A Te_O center in m-ZrO2 (charge -1, spin 1/2, on the O site with 3 Zr at a mean 2.09 Å, about C1 symmetry, nucleus: Te with 4 Zr at 2.60 to 2.93 Å and 5 O at 2.71 to 2.99 Å, part of the defect, 2.6 Å from the atom with the most spin) was studied in HSE06 (remark: the isotropic part lacks core polarization; in a test radical the isotropic part was over 25% off the all-electron value), where its Fermi contact hyperfine coupling of ¹²⁵Te equals 83.2 MHz and its anisotropic ¹²⁵Te hyperfine constant b (A∥ = a + 2b) equals 4.68 MHz.

Within DD-PBE0 on HSE06 geometries, the Si_Ga-Te_P associate in zinc-blende GaP [No. 216] (charge +1, spin 1/2, about C3v symmetry, nucleus: Te with 3 Ga at 2.64 Å and 1 Si at 2.87 Å, part of the defect, 2.87 Å from the atom with the most spin) (remark: this charge is never the stable one; the isotropic part lacks core polarization) is found to have a Fermi contact hyperfine coupling of ¹²⁵Te of -1175 MHz and an anisotropic ¹²⁵Te hyperfine constant b (A∥ = a + 2b) of -24.7 MHz.